Calculated properties

## clean (111) surface of bixbyite Y2O3, reaction YCl3(THF)* + THF(g) → YCl3(THF)2* at a top Y atom (originally bonded to 5 O), 1.94 nm² supercell
RPBE//r²SCAN+rVV10 results
remark: not checked against measurements; a state may be metastable
ligand uptake energy (negative = exothermic): 0.55 eV

## gaseous In(CH3O)
ωB97X-D3(BJ) results
molecular dipole moment: 1.56 D

## structurally rearranged amorphous Si3N4 surface bearing NH2 and NH groups, one impact of a neutral 25 eV Ne atom, incident along the normal, aimed at a point 0.1 Å from the highest Si atom, on a line that passes 0.60 Å from H 0.7 Å above the top and 0.66 Å from N at the top, slab at 0 K
PBEsol molecular dynamics results
remark: not checked against measurements; one trajectory, not a mean; a learned potential made the glass
number of slab bonds broken and not re-formed between the remaining atoms after relaxation: 2
number of new slab bonds among the atoms that stay, after relaxing: 2

## wurtzite AlN with 16.7% Ca and 16.7% Ti on the cation sublattice, (0001) film, 0% biaxial strain, one Al32Ca8Ti8N48 SQS, lowest-barrier unconstrained switching path found, 48 f.u.
r2SCAN meta-GGA results
remark: not checked against measurements
polarization switching barrier: 49.9 meV per formula unit

## H2O2 adsorbed on bare rutile SnO2(110), coverage 0.78 per nm², reacted: split into O2H (on Sn) and H (on O), 1 O-H bond opened
HSE06-D3//r²SCAN+rVV10 results
remark: depends on the slab's thickness; other products may be lower
E_ads for reactive adsorption from the gas phase (negative if exothermic): -2.03 eV

## CH3CHCH2* → CH2CHCH2* + H* on N/Ti-terminated TiN(100)
r²SCAN+rVV10//rev-vdW-DF2 results
remark: not checked against measurements
ΔE_rxn (species adsorbed separately): 0.18 eV

## amorphous Ga-Zn-O with Ga:Zn = 5:1, Ga atom (bonded to 5 O at 1.83 to 1.98 Å), no defects, quench #4
HSE06 on r²SCAN geometries results
remark: such values missed their lab check; a learned potential made the glass
C_Q (e²qQ/h) of ⁷¹Ga: -7.0 MHz

## HfZrO4 (Pc), W on Hf's site next to interstitial H, polar orthorhombic phase, Hf and Zr in alternate (001) planes, charge +1, C1 symmetry, local vibrational mode: the 3rd highest of 3, a bend or wag of H across its bond to O
r2SCAN meta-GGA results
remark: may lie within the host's longitudinal optical band
harmonic wavenumber: 814 cm-1
harmonic vibrational frequency with ¹⁸O substituted for ¹⁶O at an O site 0.97 Å from the defect H atom: 812 cm-1

## amorphous In-Zn-O with In:Zn = 1:5, O atom (bonded to 4 Zn; 3.23 Å from the defect) at interstitial H (charge -1; as H on metal; nearest metals Zn at 1.6 Å, Zn at 1.7 Å, Zn at 2.9 Å, Zn at 3.2 Å and Zn at 3.2 Å)
r2SCAN meta-GGA results
remark: such values missed their lab check; a learned potential made the glass; usually not the lowest form at this charge; includes a lasting rearrangement of the glass
nuclear quadrupole coupling constant C_Q of ¹⁷O: -2.36 MHz
EFG asymmetry parameter η: 0.71

## Hf-site In near the a-HfO2/a-In2O3 interface, interface 1, depth 1.3 Å into a-HfO2, 6 oxygen neighbors
HSE06 hybrid DFT results
remark: one site in one model; a metastable level; not converged with the cell's size; this method missed its lab check; includes rebonding
unrelaxed trap level (0 → -1, initial-state geometry) above the valence band top of amorphous In2O3: 2.89 eV
reorganisation energy released in charge state -1 after vertical charge transition from 0: 1.76 eV
configuration coordinate displacement ΔQ for the 0/-1 transition: 17.5 amu^½ Å

## bare monoclinic HfO2(-111) slab, one impact of a neutral 50 eV Kr atom, normal impact, in-plane distance from the aim point 0.80 Å for O (depth 1.2 Å) and 1.59 Å for Hf (depth 1.2 Å), sample at 0 K, depths referenced to the topmost host atom, negative outward
r²SCAN molecular dynamics results
remark: one trajectory, not a mean
E_kin,slab(t = 534.1 fs): 9.78 eV

## tetragonal (P42/nmc) ZrO2 with Nb on 6.25% of the cation sites and N on 3.12% of the anion sites, stress-free, one quasi-random Zr30Nb2O62N2 cell
DFT-LDA results
remark: the same calculation in r2SCAN+rVV10 missed its lab check
relative energy with respect to the ferroelectric Pca2_1 phase: 10.8 meV per formula unit

## SiH4 adsorbed on the Si-terminated Mo3Si(110) surface precovered with 17.7 Si atoms/nm², supercell area of 1.35 nm²
optB88-vdW//rev-vdW-DF2 results
remark: the same calculation in rev-vdW-DF2 missed its lab check on clean surfaces; the search may have missed a lower arrangement of the layer
chemisorption or physisorption energy (negative if bound): -0.40 eV

## reaction Hf(cyclo[CCHCHCHCH])Cp(NH)* → HfCp(NH)* + cyclo[CCHCHCHCH]* on Hf/N-terminated HfN(100)
harmonic transition-state theory on rev-vdW-DF2 results
remark: this method missed its lab check on barriers
log10 of the rate constant of the forward reaction in s⁻¹ at 200 °C: -1.0
log10 of the rate constant of the forward reaction in s⁻¹ at 300 °C: 1.3
log10 of the rate constant of the forward reaction in s⁻¹ at 400 °C: 3.0
log10(k_rev/s⁻¹) at 300 °C, per site at unit coverages: 9.8

## clean (2×2)-reconstructed InN(0001) with indium adatoms, reaction NH2N(CH3)2(g) → NH2* + N(CH3)2* (dissociative adsorption; NH2 goes to the In rest atom and N(CH3)2 to the In adatom) at an adatom and the nearest rest atom (bare In and bare In), 1.30 nm² supercell
RPBE//r²SCAN+rVV10 results
remark: r2SCAN+rVV10 missed its lab check on barriers; its electronic state is in doubt; the surface has already gained unpaired spins
activation barrier from the adsorbed state: 0.71 eV

## Si(110) with a monolayer of H (one on each outermost Si atom), etch step (*Si)(*SiH)2SiF + HF(g) + H2O(g) → (*Si)(*SiH)SiF2 + *SiH2 + H2O(g) (HF breaking the Si-Si chain bond, with H2O as the proton's relay), cell area 1.25 nm²
r²SCAN+rVV10 results
remark: not checked against measurements
coadsorption energy E_coads of both reactant molecules (negative = bound): -0.84 eV
reaction energy from separated reactants to separated products: -0.42 eV
reaction energy before product desorption (relative to isolated reactants): -0.61 eV
energy required to desorb the volatile reaction product: 0.19 eV

## amorphous indium gallium zinc oxide with an atomic ratio of In:Ga:Zn = 1:3:6, O atom (bonded to 1 In, 1 Ga and 1 Zn; 2.82 Å from the defect) at an O vacancy holding two H (charge +2; as one H on metal and a hydroxyl; the missing O was bonded to 4 Zn; nearest metals Zn at 1.8 Å, Zn at 2.1 Å, Zn at 2.7 Å, Zn at 2.9 Å and Ga at 3.5 Å)
LAK on r²SCAN geometries results
remark: such values missed their lab check; a learned potential made the glass
nuclear quadrupole coupling constant C_Q of ¹⁷O: 4.61 MHz

## Ge on W's site in amorphous W2C, mean over sites
PBEsol on r²SCAN geometries results
remark: not checked against measurements; a learned potential made the glass
site-substitution energy against elemental bulk Ge and W: 1.02 eV

## wurtzite AlN (P63mc), Re dopant on an Al site (ReAl), μ_tot(q = +2) = 2 μB, μ_tot(q = +1) = 1 μB
r2SCAN meta-GGA results
remark: such energies were too low in their lab check
vertical transition energy for radiative electron capture, initial charge state +2: 2.27 eV
Franck-Condon photoionization energy for electron release from charge +1: 3.70 eV
vertical emission energy for radiative hole capture at charge state +1: 1.21 eV
optical ionization energy (vertical) for hole detrapping from charge +2: 2.64 eV

## (CH3)2NNH2 adsorbed on Rh(111) precovered with 1.9 (EtCp) per nm², 1.57 nm² cell
optB88-vdW//rev-vdW-DF2 results
remark: the same calculation in rev-vdW-DF2 missed its lab check on clean surfaces
chemisorption or physisorption energy (negative if bound): -1.25 eV

## corundum (Al2O3), pair made of a C dopant on an O site and a Ge dopant on an Al site (CO–GeAl), charge 0, spin 1/2, about C1 symmetry, nucleus: Al with 5 O at 1.86 to 2.05 Å and 1 C at 2.03 Å, 2.03 Å from the atom with the most spin
PBEsol on HSE06 geometries results
²⁷Al quadrupolar coupling constant: -6.40 MHz
spin density integrated over the atom's Voronoi cell: 0.040 electrons

## gas-phase ligand exchange NiCp(NO) + Al(CH3)3 → Ni(CH3)(NO) + Al(CH3)2Cp
PBE0-D3(BJ)//ωB97X-D3(BJ) results
remark: not checked against measurements; spin-contaminated
enthalpy change at 298 K from the separated reactants to the singlet activated complex of step 1 of 2: -0.3 kJ/mol

## hexagonal GeO2, pair made of a N dopant on an O site and H in an interstitial position (N_O–H_i), ground-state structure at each charge state q
HSE06 hybrid DFT results
remark: not checked against measurements
P_min (q = 0), lowest principal value of the elastic dipole tensor Pij (P > 0 for expansion): -0.3 eV
intermediate principal elastic dipole component, charge 0 (sign convention: positive = expansive): 0.5 eV
elastic dipole tensor, max. principal value (q = 0, > 0 for expansion): 2.9 eV

## α-cristobalite SiO2(101) with 4.9 single silanols per nm², O atom (in C9H24N3O3Zr; bonded to 2 O) of the adsorbed product of the step O-Zr(NEtMe)3* + O3 → O-Zr(NEtMe)2(NMeCHMe-OOOH)* (earlier: Zr(NEtMe)4 binds at O-H and loses NEtMe as HNEtMe), coverage 0.61 per nm²
r²SCAN on r²SCAN+rVV10 geometries results
remark: the product may have lower forms
ground-state Bader charge of O: -0.06 e

## Cd-substituted InAlP2 (P-4m2, 6.25% of Al atoms replaced, dopant density 6.8×10²⁰ cm⁻³), ordered alloy, neutral dopants in a periodic supercell, undoped r2SCAN lattice parameters, without SOC
HSE06 on r²SCAN geometries results
remark: not checked against measurements
free holes per dopant: 1
calculated energy gap of the pure host crystal: 2.267 eV

## elementary step HCOOH* → HCO* + OH* on Ru(10-15) at an O precoverage of 8.9 nm⁻², supercell area of 1.35 nm²
r²SCAN+rVV10//rev-vdW-DF2 results
remark: the same calculation in rev-vdW-DF2 missed its lab check on clean surfaces' barriers; the barrier may be too high, as the path starts above the reactants' lowest state; the layer rearranges into a higher form than its reference, and a lower one may exist; the search may have missed a lower arrangement of the layer
activation energy from the adsorbed reactant: 1.33 eV
change in apparent activation energy relative to the clean surface, both measured from the gas phase: 1.26 eV

## clean c-TaN(100) with a distorted structure, N atom (bonded to 2 C and Ta, and to Ta of the surface; N-C 1.47 Å, N-Ta 2.27 Å, N-surface Ta 2.33 Å) of intact adsorbed Ta(NMe2)5, at a coverage of 0.65/nm²
RPBE ΔSCF on r²SCAN+rVV10 geometries results
remark: not checked against measurements; the thin slab distorts; the surface is metastable, as it has a lower form; partly dissociated, with a bond stretched by over 18%; the slab is probably too thin, so it may be 0.4 eV off
core-level N 1s binding-energy shift (relative to N bonded to 2 C and Ta in gaseous Ta(NMe2)5, a mean over 5 such atoms, after adding the adsorbate-free surface's work function): -0.42 eV

## C (Fd-3m), Mg on C's site next to Sn on C's site, charge +2, spin 1, about C3v symmetry, nucleus: Sn with 6 C at 2.01 to 2.29 Å and 1 Mg at 2.25 Å, part of the defect, 2.01 Å from the atom with the most spin
HSE06 hybrid DFT results
remark: probably depends on the cell's size; the isotropic part lacks core polarization
principal ¹¹⁹Sn hyperfine coupling constant of smallest magnitude: 870 MHz
intermediate-magnitude principal value of the ¹¹⁹Sn hyperfine tensor: 870 MHz
largest-magnitude ¹¹⁹Sn A-tensor principal component: 926 MHz

## gaseous SiMe2F(NHSiMe3), name: fluorodimethyl(trimethylsilylamino)silane
G0W0@ωB97X-D3(BJ)//ωB97X-D3(BJ) results
ionization energy of occupied level 13, counted from the highest, degenerate levels grouped: 14.8 eV
ionization energy of occupied level 14, counted from the highest, degenerate levels grouped: 15.1 eV
ionization energy of occupied level 15, counted from the highest, degenerate levels grouped: 15.2 eV
ionization energy of occupied level 16, counted from the highest, degenerate levels grouped: 15.9 eV
ionization energy of occupied level 17, counted from the highest, degenerate levels grouped: 16.6 eV
ionization energy of occupied level 18, counted from the highest, degenerate levels grouped: 17.7 eV

## reaction of the F⁻ anion with TaO(OH)2–OTaO(OH)2 (model compound for Ta2O5) that cleaves the Ta–O linkage in water, 1 more explicit water molecule(s), etchant 1 M, mechanism in which the metal first takes up the new group
LC-ωPBE-D3(BJ)/SMD//B3LYP-D4 results
remark: this method missed its lab check; includes the metal's uptake of water; the metal may hold too few waters; with so few waters the separated reactants lie too high, so the etchant seems too reactive; forms with a further bridge, which can be much lower, were left out
G_rel of the reactant complex (RC) at 25 °C, with the infinitely separated reactants set to zero: -39.8 kJ/mol
free energy at 25 °C of the intermediate with the bond unbroken and a new non-aqua ligand on the metal centre, relative to the isolated reactants: -98.9 kJ/mol
relative free energy of TS2 at 25 °C (Ta-O cleavage, separated reactants taken as zero): -50.8 kJ/mol
ΔG of the product complex vs. separated reactants (25 °C): -52.9 kJ/mol

## 2×1-reconstructed clean Si(001) surface at −3.0% biaxial in-plane strain, neutral Sb atom on Si's site, 2.22 nm² supercell
r²SCAN+rVV10 results
average Sb–host bond length in the topmost atomic layer: 2.61 Å
avg. Sb-host bond length (Sb in atomic layer 2): 2.58 Å
mean Sb–host bond distance at a third-layer site between the dimer rows: 2.56 Å
average Sb bond length to host neighbours, layer 3 (under a dimer row): 2.66 Å
mean Sb–host bond length in the fourth atomic layer (between the dimer rows): 2.56 Å
mean host–Sb bond length for substitutional Sb in the fourth atomic layer under a dimer row: 2.53 Å

## initially clean Pd(111) after adsorption of 15.3 F atoms per nm², reaction 1/2 F2(g) → F(surface), 0.79 nm² supercell
r²SCAN+rVV10 results
remark: this method missed its lab check; a rebuilt layer, which a real surface needn't reach; its electronic state is in doubt; r2SCAN+rVV10's magnetism here may be an artefact
coverage-averaged reaction energy, 0 → this coverage: -2.23 eV
average ΔE of reaction over the coverage range from 11.5 per nm² to the present coverage: -2.07 eV